Simulation summary

We ran DFT-r2SCAN on BeWSiO6 (space group P312) and found that its bulk modulus is 284 GPa.
We ran DFT-r2SCAN on Fe2VAl (space group I-4m2) and found that its bulk modulus is 131 GPa.
When AuInO2 (space group R-3m, no. 166) is calculated with DFT-r2SCAN, the bulk modulus is 140 GPa.
We ran r²SCAN+rVV10 on RbLiNb2Se4 (space group P-3m1) and found that its bulk modulus is 70 GPa.
We ran DFT-r2SCAN on Cs5Ta2Nb3O10F10 (space group Pc, no. 7) and found that its bulk modulus is 57 GPa.
When VSiF8 (space group Pmna, no. 53) is calculated with r²SCAN+U+rVV10, the bulk modulus is 31 GPa.
We ran DFT-r2SCAN on Mg6Zn2NiO9 (space group P-3m1) and found that its bulk modulus is 177 GPa.
When NaBa4Y2B8O18IBr2 (space group P4_2nm, no. 102) is calculated with DFT-r2SCAN, the bulk modulus is 52 GPa.